Task: estimate the DD-RSH-CAM result for gold incorporated on the indium sublattice in ordered In0.75Al0.25As (P-43m) (an ordered alloy).
Answer: distance from the Au atom to its nearest neighbour, As (charge -2) 2.53 Å and displacement of the Au atom from the lattice site (charge -2) 0.04 Å